RPBE//rev-vdW-DF2 run on reaction Rh(hfac)(CO)2(g) + 1/2 H2(g) + 2 O2(g) → Rh(s) + CF3CHO(g) + CF2O(g) + 2 CO2(g) + 2 CO(g) + HF(g), hfac: hexafluoroacetylacetonate (remark: this method missed its lab check, putting depositions too far uphill) finished: reaction energy without zero-point or thermal corrections = -7.19 eV, reaction free energy ΔG(T = 200 °C, p_i = 1 bar for each gas) = -9.96 eV, reaction free energy ΔG(T = 300 °C, p_i = 1 bar for each gas) = -10.51 eV, reaction free energy ΔG(T = 400 °C, p_i = 1 bar for each gas) = -11.06 eV
r2SCAN run on L21 AlVNi2 (remark: not checked against measurements; the lattice has imaginary phonons at 295 K in one or more functionals) finished: contribution of closed electron sheets to the total Fermi surface area = 40 %, contribution of closed hole sheets to the total Fermi surface area = 60 %
RPBE on rescaled r²SCAN geometries run on TiSi2 (Fddd), free-standing 1.32 nm diameter [010] nanowire, with a the shortest axis and c the longest, 81 atoms per repeat, as Ti27Si54, 300 K, current along the wire (remark: not checked against measurements; partly reconstructed from the ideal cut; the k-mesh may miscount a channel) finished: ballistic-limit conductance (chemical potential shift Δμ = -0.2 eV) = 4.35 G₀, ballistic-limit conductance (chemical potential shift Δμ = -0.1 eV) = 4.44 G₀, ballistic-limit conductance (chemical potential shift Δμ = +0.1 eV) = 5.80 G₀, ballistic-limit conductance (chemical potential shift Δμ = +0.2 eV) = 5.35 G₀
RPBE on r²SCAN+rVV10 geometries run on a shorted capacitor of wurtzite AlN (0001) between NbO2-ended SrNbO3(001) electrodes, 8 cation planes thick, cubic perovskite SrNbO3 strained to fit the film, abrupt single-domain model (remark: not checked against measurements; the electrode is strained by up to 5.7%; an electrode reconstructed) finished: internal electric field along the film normal (positive along the polarization) = -2.1 MV/cm